Within HSE06 ΔSCF on r²SCAN+rVV10 geometries, a surface O atom (bonded to H and 2 Hf; donating an H bond to O; level with the adsorbate-free surface's top heavy atom) beside reacted MeOH (split into CH3O (on Hf) and H (on O)) on bare (001) surface of monoclinic HfO$_2$ (coverage 0.95 per nm²) (remark: its lab check passed, but had no case like this; the surface is metastable, as it has a lower form; other products may be lower) is found to have an O 1s BE (vs. E$_{vac}$ of the adsorbate-free surface, one-point calibration to experiment) of 537.42 eV and an E$_B$(O 1s) − E$_B$(substrate O 1s) of 1.38 eV. A surface O atom (bonded to H, and to C of the adsorbate; 1.6 Å above the adsorbate-free surface's top heavy atom) beside reacted CO2 (turned into CHO3 (with OH from the slab, on Al)) on amorphous Al$_2$O$_3$ with 7.2 OH groups/nm² (coverage 0.90 per nm²) was studied in HSE06 ΔSCF on r²SCAN+rVV10 geometries (remark: one small patch, and a learned potential made the glass; the surface is metastable, as it has a lower form; other products may be lower), where its O 1s BE (vs. E$_{vac}$ of the adsorbate-free surface, one-point calibration to experiment) equals 539.52 eV and its E$_B$(O 1s) − E$_B$(substrate O 1s) equals 3.53 eV. Within PBEsol ΔSCF on r²SCAN+rVV10 geometries, a surface O atom (bonded to Si, and to B of the adsorbate; 0.9 Å below the adsorbate-free surface's top heavy atom) beside reacted BCl3 (split into BCl2 (on O) and Cl (on Si)) on dehydrated amorphous SiO$_2$ with strained, exposed Si sites and 1.4 free OH/nm² (coverage 0.69 per nm²) (remark: its lab check passed, but had no case like this; one small patch, and a learned potential made the glass; the surface is metastable, as it has a lower form; other products may be lower) is found to have an O 1s BE (vs. E$_{vac}$ of the adsorbate-free surface, one-point calibration to experiment) of 538.66 eV and an E$_B$(O 1s) − E$_B$(substrate O 1s) of 0.49 eV.